DFT results

Within HSE06, MoPt3Zn2 in P4/mmm, No. 123 is found to have an elastic stiffness constant C33 of 293.6 GPa, an elastic stiffness constant C44 of 94.95 GPa, an isotropic Poisson ratio (VRH) of 0.303, a longitudinal wave speed c_L in a polycrystal of 4.731 km s⁻¹, a shear sound speed (polycrystalline) of 2.515 km s⁻¹ and a Debye temperature derived from elastic moduli of 343.0 K.
Within LDA, Ni5Al3 in Cmmm is found to have a volume per atom of 11.0 Å³ per atom.
Cs4Cd2SnSi in Amm2 (on the lattice of Cs4Zn2SnSi) was studied in PBEsol (remark: without LO-TO splitting), where its highest-frequency Γ mode without LO–TO splitting equals 303 cm-1.
Within MACE-MPA-0 (machine-learned potential), Ir2AgAuSn8 in I4/mmm, No. 139 (sheared by +6.75% between the [001] and [100] axes) is found to have a lowest zone-centre optic mode frequency (negative when imaginary) of 51.99 cm-1.
Within HSE06, BaCO3 in R3m, No. 160 (-1% (0001) biaxial strain) is found to have a calculated energy band gap of 6.27 eV.
RuAlO4 in P21/c was studied in LDA, where its magnetic moment per atom equals 0.10 μB per atom.
ZrSe in Cmcm was studied in SevenNet-0 (machine-learned potential), where its formation energy from the elements equals -1.20 eV atom⁻¹.
Within HISS, PtNiCu2Al4 in Pmmm, No. 47 is found to have an average DOS within approximately ±0.2 eV of the Fermi level of 0.178 states/eV per atom.
BaCd2Sb in P4mm, No. 99 (lattice fixed to that of BaIn2Sb) was studied in HSE06, where its calculated energy band gap equals 0.00 eV.
Within PBEsol, HfPb2GeO8 in Pmmm, No. 47 is found to have a formation energy from the elements of -1.67 eV atom⁻¹.
MgNbPd6 in P4/mmm was studied in r²SCAN, where its basal-plane resistivity due to electron-phonon scattering at 300 K equals 12.52 uOhm cm, its phonon-limited resistivity along the c axis at 300 K equals 34.62 uOhm cm, its EPC constant λ equals 0.186 and its electronic mean free path ℓ at 300 K equals 20.07 nm.
Hf2TiCoV4Ge4 in Amm2, No. 38 (P = 15 GPa) was studied in PET-OMat-S (machine-learned potential), where its volume per atom equals 14.4 Å³ per atom.
CaCu2InS4 in I-42m, No. 121 was studied in PBEsol, where its volume per atom equals 19.2 Å³ per atom.
Cd3Ga2 in P-3m1 (on the lattice of Ag3Ga2) was studied in HSE06 (remark: doubtful), where its average DOS within approximately ±0.2 eV of the Fermi level equals 0.317 states/eV per atom.
Ba2SrCd2 in P-3m1, No. 164 was studied in MACE-MPA-0 (machine-learned potential) (remark: without LO-TO splitting), where its highest-frequency Γ mode without LO–TO splitting equals 89 cm-1.
Zn5AuCu2 in I4/mmm (on the lattice of Pd5AuCu2) was studied in HSE12s, where its calculated energy band gap equals 0.00 eV.
Within PBEsol, ScInWO6 in P-31c, No. 163 is found to have a modulus of rigidity (Hill average) of 75.88 GPa, a Hill Young's modulus E_H of 197.4 GPa, an elastic stiffness constant C11 of 315.8 GPa, an elastic stiffness constant C12 of 147.0 GPa and an elastic stiffness constant C13 of 108.2 GPa.
Within PET-OMat-S (machine-learned potential), MgZn2Se3 in P3m1 is found to have a modulus of rigidity (Hill average) of 22.46 GPa, a Hill Young's modulus E_H of 58.80 GPa, an elastic stiffness constant C11 of 86.95 GPa, an elastic stiffness constant C12 of 35.58 GPa, an elastic stiffness constant C13 of 30.40 GPa and an elastic stiffness constant C33 of 94.55 GPa.
RbScSnBr6 in P312 was studied in LDA (remark: doubtful), where its effective mass of electrons equals 6.17 mₑ.
Within PBEsol, K4SiGeAs4 in I222, No. 23 is found to have an effective mass of electrons of 1.08 mₑ.
Within r²SCAN, Ga2In2As3Sb in Fmm2, No. 42 is found to have a volume per atom of 27.0 Å³ per atom.
MgWO4 in P21/c, No. 14 was studied in LDA, where its effective mass of electrons equals 2.73 mₑ.
Within HSE06, LaPd4Zn2 in I4/mmm, No. 139 (remark: doubtful: it includes the strain energy of another functional's geometry) is found to have a formation energy from the elements of -0.80 eV atom⁻¹.
Mg2GeO4 in Fd-3m, No. 227 (+2% (001) biaxial strain) was studied in PBEsol, where its calculated smallest direct gap equals 3.037 eV. Experiment gives Mg2GeO4 (spinel, Fd-3m) an optical gap of 5.1 eV (film, spectroscopic ellipsometry).
KLiHgF6 in P312, No. 149 was studied in PET-MAD-S 1.6 (machine-learned potential), where its volume per atom equals 16.1 Å³ per atom.
Within LDA, Ba4As2BrI in R-3m, No. 166 is found to have a lowest zone-centre optic mode frequency (negative when imaginary) of 35.33 cm-1.
AgF in P63/mmc, No. 194 (-2.4% (0001) biaxial strain) was studied in HSE06 (remark: doubtful: it relaxed to a cell whose proportions differ from the given one's by over 8%), where its calculated smallest direct gap equals 2.045 eV, its elastic strain energy equals 2.429 meV atom⁻¹ and its mean in-plane stress (negative in compression) equals -1.076 GPa. As measured, unstrained AgF (Fm-3m) has a smallest direct gap of 4.63 eV (single crystal, direct transition at zone centre).
In2Ga3As5 in Imm2 was studied in HSE12s, where its calculated energy band gap equals 0.85 eV. Experimentally, Ga0.6In0.4As (alloy, F-43m) has a band gap of 0.9 eV (polycrystal, direct, n-type, extrapolated to 0 K, optical absorption).
Within r²SCAN, InGaAl2Sb2As2 in Cm (+1.2% uniaxial strain along [010]) (remark: without LO-TO splitting) is found to have a highest-frequency Γ mode without LO–TO splitting of 336 cm-1.
CaScCu2Si2 in P-3m1, No. 164 was studied in MACE-MPA-0 (machine-learned potential), where its volume per atom equals 17.9 Å³ per atom.
Na2ScPS4 in P2/m, No. 10 was studied in r²SCAN+D3(BJ)-ATM, where its formation energy from the elements equals -1.32 eV atom⁻¹.
ordered Mo0.75W0.25Ge2 in Immm, No. 71 was studied in PBEsol, where its volume per atom equals 14.9 Å³ per atom.